Pd<sub>12</sub>Cu<sub>6</sub>Al (R-3), H interstitial defect; r2SCAN; single-atom hydrogen binding energy in the host 0.06 eV; effective volume of one added hydrogen atom 3.0 Å³; change in total magnetization of the cell upon insertion of one H atom 0.00 μB
Ca3Cd2Ga9 (Immm), interstitial H; r2SCAN; single-atom hydrogen binding energy in the host -0.38 eV; effective volume of one added hydrogen atom 3.5 Å³; change in total magnetization of the cell upon insertion of one H atom 0.00 μB
Pt<sub>2</sub>SnSb (Pmmn), H interstitial defect; r2SCAN; single-atom hydrogen binding energy in the host -0.97 eV; effective volume of one added hydrogen atom 5.0 Å³; change in total magnetization of the cell upon insertion of one H atom 0.00 μB
Nd<sub>5</sub>Er<sub>9</sub>Pt<sub>6</sub> (Cm), H interstitial defect; r2SCAN (remark: 4f moments left out); single-atom hydrogen binding energy in the host 1.02 eV; effective volume of one added hydrogen atom 2.2 Å³; change in total magnetization of the cell upon insertion of one H atom -1.34 μB
Dy<sub>6</sub>Ni<sub>16</sub>Si<sub>7</sub> (Fm-3m), H interstitial defect; PBEsol (remark: 4f moments left out); single-atom hydrogen binding energy in the host 1.36 eV; effective volume of one added hydrogen atom -0.4 Å³; change in total magnetization of the cell upon insertion of one H atom 0.00 μB
Ru<sub>3</sub>Ir<sub>2</sub>ZnSi<sub>4</sub> (P4/mmm), H interstitial defect; r2SCAN (remark: in a cell of 40 atoms); single-atom hydrogen binding energy in the host -0.52 eV; effective volume of one added hydrogen atom 3.3 Å³
Co21Ge2B6 (Fm-3m), interstitial H; r2SCAN; single-atom hydrogen binding energy in the host -0.55 eV; effective volume of one added hydrogen atom 1.8 Å³
Mg3MnO4 (Pm-3m), interstitial H; r2SCAN+U; single-atom hydrogen binding energy in the host -3.22 eV; effective volume of one added hydrogen atom 3.9 Å³; change in total magnetization of the cell upon insertion of one H atom 1 μB
BaSi2O5 (Pnma), interstitial H; r2SCAN; single-atom hydrogen binding energy in the host -2.32 eV; effective volume of one added hydrogen atom 2.8 Å³; change in total magnetization of the cell upon insertion of one H atom 1 μB
RhInSn2 (Cmce), interstitial H; r2SCAN; single-atom hydrogen binding energy in the host -0.26 eV; effective volume of one added hydrogen atom 3.6 Å³; change in total magnetization of the cell upon insertion of one H atom 0.00 μB
TaTe4 (P4/mcc), interstitial H; r2SCAN+rVV10; single-atom hydrogen binding energy in the host -0.48 eV; effective volume of one added hydrogen atom 3.2 Å³; change in total magnetization of the cell upon insertion of one H atom 0.00 μB
Ta<sub>3</sub>Os (Pm-3n), H interstitial defect; r2SCAN; single-atom hydrogen binding energy in the host -0.06 eV; effective volume of one added hydrogen atom 2.4 Å³; change in total magnetization of the cell upon insertion of one H atom 0.00 μB
Pt<sub>9</sub>ZnAl<sub>17</sub> (I-4m2), H interstitial defect; r2SCAN; single-atom hydrogen binding energy in the host -0.60 eV; effective volume of one added hydrogen atom 3.0 Å³; change in total magnetization of the cell upon insertion of one H atom 0.00 μB
TbBiTe (P4/nmm), interstitial H; r2SCAN+rVV10 (remark: in a cell of 12 atoms); single-atom hydrogen binding energy in the host -0.74 eV; effective volume of one added hydrogen atom 4.4 Å³
Ni<sub>2</sub>Pd<sub>4</sub>Pt<sub>3</sub> (Cmmm), H interstitial defect; r2SCAN; single-atom hydrogen binding energy in the host 0.07 eV; effective volume of one added hydrogen atom 3.7 Å³; change in total magnetization of the cell upon insertion of one H atom -0.63 μB; net moment loss −ΔM on addition of one H atom 0.63 μB
Ti<sub>5</sub>TaC<sub>2</sub>N<sub>4</sub> (Cmmm), H interstitial defect; r2SCAN; single-atom hydrogen binding energy in the host -2.00 eV; effective volume of one added hydrogen atom 3.1 Å³; change in total magnetization of the cell upon insertion of one H atom 0.00 μB
LaOs<sub>4</sub>B<sub>4</sub> (P4<sub>2</sub>/n), H interstitial defect; r2SCAN; single-atom hydrogen binding energy in the host -0.15 eV; effective volume of one added hydrogen atom 2.0 Å³; change in total magnetization of the cell upon insertion of one H atom 0.00 μB
HfZr<sub>2</sub>TiC<sub>2</sub>N<sub>2</sub> (Cmmm), H interstitial defect; PBEsol; single-atom hydrogen binding energy in the host -0.96 eV; effective volume of one added hydrogen atom 2.9 Å³; change in total magnetization of the cell upon insertion of one H atom 0.00 μB
AlB2-type YB2 (P6/mmm), interstitial H; r2SCAN; single-atom hydrogen binding energy in the host -0.10 eV; effective volume of one added hydrogen atom 1.8 Å³; change in total magnetization of the cell upon insertion of one H atom 0.00 μB
CaSc<sub>7</sub>In<sub>8</sub>Te<sub>16</sub> (C2/m), H interstitial defect; r2SCAN+rVV10; single-atom hydrogen binding energy in the host -0.74 eV; effective volume of one added hydrogen atom -5.1 Å³; change in total magnetization of the cell upon insertion of one H atom 0.00 μB
Au<sub>2</sub>InAl<sub>2</sub>Sn (Cmc2<sub>1</sub>), H interstitial defect; r2SCAN; single-atom hydrogen binding energy in the host -0.73 eV; effective volume of one added hydrogen atom 8.1 Å³; change in total magnetization of the cell upon insertion of one H atom 0.00 μB
MgHfN2 (I41/amd), interstitial H; r2SCAN (remark: may include the filling of a band); single-atom hydrogen binding energy in the host -1.58 eV
HfTi4N5 (R-3m), interstitial H; r2SCAN; single-atom hydrogen binding energy in the host -1.92 eV; effective volume of one added hydrogen atom 2.9 Å³; change in total magnetization of the cell upon insertion of one H atom 0.00 μB
Ta2NbC3 (Cmcm), interstitial H; r2SCAN; single-atom hydrogen binding energy in the host -0.89 eV; effective volume of one added hydrogen atom 2.1 Å³; change in total magnetization of the cell upon insertion of one H atom 0.00 μB